An In atom (bonded to 4 O and 1 H; to 6 O without the defect; 2.01 Å from the defect) at an O vacancy holding two H (charge 0; as two H on metals; the missing O was bonded to 3 In and 1 Zn; nearest metals Zn at 1.9 Å, In at 2.2 Å, In at 2.2 Å, In at 2.3 Å and Zn at 3.0 Å) in InGaZnO4 with an amorphous structure was studied in LAK on r2SCAN geometries (remark: such values missed their lab check, which had only other elements; a learned potential made the glass), where its quadrupole coupling C_Q of ¹¹⁵In equals 238 MHz. Within rev-vdW-DF2//r2SCAN+rVV10, the reaction Hthd → thd* + H* (by O-H scission; Hthd = 2,2,6,6-tetramethyl-3,5-heptanedione (enol)) on bare W(110) slab (1.48 nm² cell) (remark: r2SCAN+rVV10 missed its lab check on barriers) is found to have an activation barrier (from the adsorbed state) of 0.92 eV and a transition-state energy (relative to the separated reactants) of -1.77 eV. Within rev-vdW-DF2, the reaction chd* → cyclo[CH2CHCHCHCHCH]* + H* on Mo(110) (chd: 1,3-cyclohexadiene) is found to have a C-H distance in the transition state (breaking bond) of 1.52 Å, a magnitude of the transition state's imaginary frequency (rigid slab) of 928 cm-1, a net Bader charge on the adsorbate in the transition state of -1.18 e and a zero-point correction to the forward barrier of -0.13 eV. P-4m2 Si3Ge with 2.5×10²⁰ In atoms/cm³ occupying 0.694% of the Si positions (ordered alloy, periodic array of neutral dopants, site beside 2 Si and 2 Ge, at the undoped r2SCAN lattice, site symmetry mm2, no spin-orbit coupling) was studied in LAK on r2SCAN geometries (remark: not checked against measurements; another form is close in energy, and other methods may prefer it), where its shift on doping of the lowest level into which the valence band edge splits equals -0.227 eV, its spectral weight of the lowest level into which the valence band edge splits equals 8 %, its shift on doping of the second-lowest level into which the valence band edge splits equals -0.181 eV, its spectral weight of the second-lowest level into which the valence band edge splits equals 14 %, its shift on doping of the third-lowest level into which the valence band edge splits equals 0.091 eV and its spectral weight of the third-lowest level into which the valence band edge splits equals 41 %. Within r2SCAN+rVV10, a Br atom (bonded to 3 Ru of the surface) of adsorbed atomic Br on H/Ru(0001) (1 ML, fcc hollow) (coverage 0.99 per nm²) (remark: a bond of the surface opens) is found to have a bond length Br-Ru (to the surface) of 2.62 Å and a height above the adsorbate-free surface's top heavy atom of 2.1 Å. Within CCSD(T)//ωB97X-D3(BJ), gaseous PH2(OSiMe3) (name: (trimethylsiloxy)phosphine) (remark: not checked against measurements; the ion is at best metastable) is found to have an adiabatic electron affinity of -0.49 eV and an anion vertical detachment energy of 1.94 eV. Within r2SCAN+rVV10//rev-vdW-DF2, TiSi2(110) (space group Fddd, orthorhombic) (outer planes as cut: Ti2/Si2/Si2/Ti2 at depths of 0.0/0.7/1.4/2.1 Å, axes: 4.8 × 8.3 × 8.5 Å) (remark: not checked against measurements) is found to have a work function of 3.5 eV. In experiments on TiSi2 (Fddd), the work function is 3.95 eV. Within CCSD(T)//PBE0-D3(BJ), the gas-phase reaction SnH3(NH2) → SnH2 + NH3 (remark: not checked against measurements) is found to have an activation enthalpy at 298 K (one step) of 204.4 kJ/mol. A C atom (in a molecule with no bond to the surface; bonded to 3 H and C; one of 6 alike) of intact adsorbed SiH2(NHtBu)2 on (101) surface of α-cristobalite SiO2 with a single-silanol density of 4.9 nm⁻² (coverage 0.61 per nm²) was studied in r2SCAN ΔSCF on r2SCAN+rVV10 geometries (remark: not checked against measurements), where its core-level C 1s binding-energy shift (relative to C bonded to 3 H and C in gaseous SiH2(NHtBu)2) equals 0.24 eV, its initial-state part of the C 1s shift (relative to C bonded to 3 H and C in gaseous SiH2(NHtBu)2) equals 0.81 eV and its final-state (screening) part of the C 1s shift (relative to C bonded to 3 H and C in gaseous SiH2(NHtBu)2) equals -0.57 eV. A P interstitial in CoSi2 (space group Fm-3m, cubic) was studied in PBEsol + defect scattering theory (remark: not checked against measurements; a host atom left its site as it relaxed), where its residual resistivity in the dilute limit equals 13.7 μΩ cm per at.%. SiCl4 adsorbed on OH-terminated amorphous Al2O3 (7.2 OH nm⁻²) (coverage 0.90 per nm², intact) was studied in RPA+rSE@PBEsol//r2SCAN+rVV10 (remark: not checked against measurements; one small patch, and a learned potential made the glass; the surface is metastable, as it has a lower form; a bond of the surface opens), where its adsorption energy (negative if bound) equals -0.77 eV. the gas-phase dissociative electron attachment e⁻ + InHEt → InEt⁻ + H was studied in B2GP-PLYP-D3(BJ)//ωB97X-D3(BJ) (remark: not checked against measurements), where its thermochemical threshold energy at 0 K equals 1.14 eV. A pair made of a Sc dopant on a Ga site and a H interstitial in wurtzite GaN (space group P63mc, hexagonal) (net spin 1 μB at charge 0 and 0 μB at charge -1) was studied in HISS + one-dimensional multiphonon theory with HSE06 coupling (remark: one charge is never the lowest (negative U); the pair isn't bound at some charges; such values missed their lab check badly, and real capture can be far faster), where its direct multiphonon capture cross-section at 300 K (electron capture at charge 0) equals 7e-16 cm². the aqueous conversion of [Cu(H2PO2)(H2O)5]⁺ (octahedral, doublet, ligand bound by 1 O) to [Cu(H2PO2)(H2O)3]⁺ (square planar, doublet, ligand bound by 1 O) (balanced by liquid water; ligand, in any protonation state: hypophosphite) was studied in PBE0-D3(BJ)/SMD//B3LYP-D4 with no outer waters (remark: not checked against measurements), where its standard Gibbs energy change at 25 °C equals 10.1 kJ/mol. Within LAK, Y3Ge5 (space group Fdd2) (r2SCAN structure, axes a < c < b) is found to have a ballistic conductance per area (across the (001) plane) of 0.151 ×10¹⁵ S/m², a ballistic conductance per area (across the (100) plane) of 0.220 ×10¹⁵ S/m², a ballistic conductance per area (across the (010) plane) of 0.324 ×10¹⁵ S/m², a ballistic conductance per area (across the (110) plane) of 0.237 ×10¹⁵ S/m², a ballistic conductance per area (across the (101) plane) of 0.221 ×10¹⁵ S/m² and a ballistic conductance per area (across the (011) plane) of 0.248 ×10¹⁵ S/m². The reaction [C2H3O2]* + Ru(tmm)(CO)3 → [C2H3O2]Ru(tmm)(CO)2* + CO (Ru(tmm)(CO)3 = tricarbonyl(trimethylenemethane)ruthenium) at a full inhibitor layer of acetic acid (bound by AcOH + OH* → C2H3O2* + H2O; 6.7 per nm²) on OH-terminated amorphous HfO2 (6.7 OH nm⁻²) (1.19 nm² cell) was studied in ωB97M-V//r2SCAN+rVV10 (remark: not checked against measurements; an unconfirmed saddle; one patch of a glass that a learned potential made), where its transition-state energy (relative to the separated reactants) equals 1.19 eV and its activation barrier (from the adsorbed state) equals 1.89 eV. Within r2SCAN+rVV10, a surface Zr atom (bonded to 5 O, and to 2 F of the adsorbate; 0.7 Å below the adsorbate-free surface's top heavy atom; one of 2 alike) beside reacted F2 (split into 2 × F (on Zr)) on ZrO2(-111) (monoclinic, clean surface) (coverage 0.75 per nm²) (remark: other products may be lower) is found to have a shortest bond length Zr-O of 1.99 Å, a longest bond length Zr-O of 2.22 Å, a shortest bond length Zr-F (to the adsorbate) of 2.36 Å and a longest bond length Zr-F (to the adsorbate) of 2.45 Å. Within dielectric-dependent range-separated hybrid r2SCAN, substitutional Si on the Mo site in freestanding 2H-MoSe2 monolayer (remark: such values missed their lab check) is found to have a transition level above valence band (+1/0) of 0.32 eV, a transition level below conduction band (+1/0) of 2.12 eV, a transition level relative to the vacuum level (+1/0) of -5.67 eV, a transition level above valence band (0/-1) of 1.39 eV, a transition level below conduction band (0/-1) of 1.05 eV and a transition level relative to the vacuum level (0/-1) of -4.60 eV. wurtzite AlN co-doped with Mg (4.17% of cation sites) and Sn (4.17% of cation sites) (stress-free, one quasi-random Al44Mg2Sn2N48 cell, lowest unconstrained path found for polarization reversal in 48 formula units) was studied in r2SCAN+rVV10 (remark: not checked against measurements), where its switching barrier equals 86.8 meV per formula unit. the product complex of the gas-phase silylation Ru(EtCp)(dmpd) + SiH4 → Ru(EtCp)(SiH3) + Hdmpd (singlet; Hdmpd: 2,4-dimethyl-1,3-pentadiene, dmpd: 2,4-dimethylpentadienyl) was studied in PW6B95-D3(BJ)//ωB97X-D3(BJ) (remark: not checked against measurements), where its enthalpy at 298 K relative to the separated reactants equals -67.4 kJ/mol. Within PBE0-D3(BJ)//ωB97X-D3(BJ), the gas-phase dissociative ionization e⁻ + SiCl3(NCO) → SiCl2(NCO)⁺ + Cl + 2 e⁻ (remark: not checked against measurements) is found to have a thermochemical threshold energy at 0 K of 12.36 eV. Within a collision-limit estimate on PBE0-D3(BJ), the gas-phase reaction HfMe3 → HfMe2 + Me (remark: not checked against measurements) is found to have a log10 of an upper bound on the high-pressure rate constant in s⁻¹ (200 °C) of -16.7, a log10 of an upper bound on the high-pressure rate constant in s⁻¹ (300 °C) of -10.8 and a log10 of an upper bound on the high-pressure rate constant in s⁻¹ (400 °C) of -6.6. Within dielectric-dependent range-separated hybrid r2SCAN, Ti interstitial within a freestanding 2H-WS2 monolayer (remark: the same atoms are lower as another defect; such values missed their lab check) is found to have a transition level above valence band (+1/0) of 0.67 eV, a transition level below conduction band (+1/0) of 2.25 eV, a transition level relative to the vacuum level (+1/0) of -5.76 eV, a transition level above valence band (0/-1) of 2.03 eV, a transition level below conduction band (0/-1) of 0.90 eV and a transition level relative to the vacuum level (0/-1) of -4.40 eV. gaseous CoOCl2 (name: dichlorooxocobalt) was studied in ωB97M-V//ωB97X-D3(BJ) (remark: not checked against measurements; the double hybrid and the other functionals disagree), where its adiabatic electron affinity equals 4.72 eV.